Formula, Space group, Case, Functional, Remark, Result
bare wurtzite ZnO(10-10), -, "reaction NH3 → NH2* + H* (dissociative adsorption), 1.34 nm² cell", RPBE//r²SCAN+rVV10, not checked against measurements, "adsorption energy before reaction (negative if bound) -0.94 eV; reaction energy (from the separated reactants to the product) -0.20 eV; reaction energy (from the separated reactants to the product, at the best site found) -0.80 eV"
atomic fluorine adsorbed on suspended monolayer 2H-WS2 subjected to 4% equibiaxial tension, -, -, r²SCAN+rVV10, not checked against measurements, formation energy when neutral (from F2 gas) -0.51 eV
"indium gallium oxide (amorphous, 1 In per 2 Ga)", -, "O atom (bonded to 2 In and 1 Ga; 3.94 Å from the defect) at interstitial H (charge +1; as a hydroxyl; nearest metals Ga at 2.3 Å, In at 2.4 Å, In at 2.6 Å, Ga at 2.7 Å and In at 2.9 Å)", HSE06 on r²SCAN geometries, such values missed their lab check; a learned potential made the glass, quadrupole coupling C_Q of ¹⁷O 6.39 MHz
bare (111)-oriented rhodium surface, -, "ordered monolayer of the thiol C12H23F3S (R-SH → RS* + ½ H2, R = 12,12,12-trifluorododecyl), surface density 3.22 molecules per nm², 1 in each cell", rev-vdW-DF2, not checked against measurements, "reaction energy per molecule (from the uncoated surface and the gas, negative if favourable) -3.01 eV; reaction energy per area (from the uncoated surface and the gas, negative if favourable) -9.7 eV/nm²; work function of the uncoated surface 5.46 eV"
"gallium zinc oxide (amorphous, 1 Ga per 2 Zn)", -, "O atom (bonded to 1 Ga and 2 Zn; 3.98 Å from the defect) at an O vacancy with one H 2.1 Å away (charge +1; as H on metal; the missing O was bonded to 3 Ga; the metals nearest to the vacant site are Ga at 1.9 Å, Ga at 2.2 Å, Ga at 2.4 Å, Zn at 2.6 Å and Zn at 2.7 Å)", r2SCAN, "not checked against measurements; a learned potential made the glass; without the cell's charged background, about 0.2 eV higher per unit of positive charge; with the core hole its sign may differ", initial-state O 1s binding-energy shift (relative to its element's mean in the defect-free film) -0.48 eV; initial-state O 1s binding-energy shift (relative to the same atom without the defect) -0.21 eV
zircon (ZrSiO4), -, "Be_i center, in the energetically most favorable arrangement on its migration route", r2SCAN, not checked against measurements, "lowest principal value of the elastic dipole (positive if it expands the crystal) (charge +2, Fermi level at the valence band top) 3.0 eV; middle principal value of the elastic dipole (positive if it expands the crystal) (charge +2, Fermi level at the valence band top) 5.9 eV; highest principal value of the elastic dipole (positive if it expands the crystal) (charge +2, Fermi level at the valence band top) 7.1 eV"
the product complex of the gas-phase abstraction MoH2(EtCp)2 + H → MoH(EtCp)2 + H2, -, doublet, ωB97X-D3(BJ), -, entropy at 298 K and 1 bar relative to the separated reactants -55.9 J/(mol K); total Hirshfeld charge on the first reactant's atoms -0.01 e; net spin population on the first reactant's atoms 0.99
SiC, P63mc, "6H polytype, in shear on (0001) along [1-100], other stresses relaxed", r2SCAN, -, stiffness of the softest long-wavelength acoustic wave (at 24.5% shear strain) 50.4 GPa
gaseous CH3CH2N(CH3)CH3, -, partial pressure 10 Pa in 100 Pa of N2, unimolecular rate theory on ωB97M-V//PBE0-D3(BJ), this method missed its lab check on main-group rates, log10 of an upper bound on the total one-step unimolecular decomposition rate in s⁻¹ (100 °C) -24.4; log10 of an upper bound on the total one-step unimolecular decomposition rate in s⁻¹ (200 °C) -15.2; log10 of an upper bound on the total one-step unimolecular decomposition rate in s⁻¹ (300 °C) -9.0; log10 of an upper bound on the total one-step unimolecular decomposition rate in s⁻¹ (400 °C) -4.7; temperature at which an upper bound on the total one-step unimolecular decomposition rate reaches 0.01 s⁻¹ 480 °C
gas-phase addition Mo((CH3)3CN)2(N(CH3)2)2 + BH3 → MoH(BH2NC(CH3)3)((CH3)3CN)(N(CH3)2)2, -, -, transition-state theory with Eckart tunneling on PBE0-D3(BJ)//ωB97X-D3(BJ), "not checked against measurements; in ωB97M-V at 300 °C it's limited by collisions, so only an upper bound; overstated, as the saddle lies below the reactants; may be far slower at low pressure; the pair may be trapped as a complex", "log10 of the rate constant in cm³ molecule⁻¹ s⁻¹ (100 °C, high-pressure limit) -9.2; log10 of the rate constant in cm³ molecule⁻¹ s⁻¹ (200 °C, high-pressure limit) -9.2; log10 of the rate constant in cm³ molecule⁻¹ s⁻¹ (300 °C, high-pressure limit) -9.2; log10 of the rate constant in cm³ molecule⁻¹ s⁻¹ (400 °C, high-pressure limit) -9.5"
ZrC, Fm-3m, "in shear on (110) along [1-10], other stresses relaxed", r2SCAN, past the first instability in r2SCAN, strain energy (at 35% shear strain) 603.7 meV/atom
amorphous SiO2 surface model (OH coverage = 4.1 nm⁻²), -, "band of the O-H stretch of hydrogen-bonded OH bonded to Si (one mode per cell) at the reacting site before the step O-H* + O-Hf(OMe)3* → (O)2Hf(OMe)2* + MeOH (earlier: Hf(OMe)4 monomer binds at O-H and loses OMe as MeOH), computational cell 1.5 nm² in area", PBEsol, "not checked against measurements; one small patch, and a learned potential made the glass", "infrared intensity (per cell, field normal to the surface) 2.6 km/mol"